{"formula": "amorphous SiO2 with 4.1 Si-CH3 per nm²", "case": "etch step (*O)3Si(CH3) + H2O(g) → (*O)2Si(CH3)(OH) + *OH (H2O breaking the Si-O back bond), at the Si that starts bonded to O at 1.62, O at 1.64, O at 1.67 and C at 1.85 Å, whose 1.62 Å bond breaks, 1.45 nm² cell", "xc": "r2SCAN+rVV10", "remark": "one patch of a glass that a learned potential made; one site of one small amorphous model; charges from the smooth valence density", "total QTAIM charge of the gas-derived atoms at the transition state [e]": -0.09}
{"formula": "bare β-Si3N4(0001)", "case": "etch step CH2F2(g) → CH2F (on 1 N) + F (on 1 Si) (CH2F2 breaking its C-F bond), 1.50 nm² cell", "xc": "r2SCAN+rVV10", "remark": "the surface is metastable, as it has a lower form; charges from the smooth valence density", "total QTAIM charge of the gas-derived atoms at the transition state [e]": -0.15, "summed Bader partial charge of the atoms supplied by the gas (after reaction, before product desorption) [e]": -0.43}